RhNi₃Cu₄ (I4/mmm, #139) was studied in DFT (r2SCAN) (remark: doubtful), where its Hill shear modulus equals 59.07 GPa, its polycrystalline Young's modulus (Hill) equals 160.8 GPa, its elastic tensor component C11 equals 231.8 GPa, its elastic tensor component C12 equals 176.4 GPa, its elastic tensor component C13 equals 171.8 GPa and its elastic tensor component C33 equals 233.7 GPa. Pt2Ni3 (I4/mmm) was studied in DFT (r2SCAN), where its B0 equals 229 GPa. LaPd₄Zn (P6̄m2, #187) was studied in DFT (LDA), where its calculated bandgap energy equals 0.0 eV. MoCl₆ (P3̄1m, #162) (under an applied pressure of 0.5 GPa) was studied in GW (G0W0 from r2SCAN), where its calculated bandgap energy equals 2.4 eV.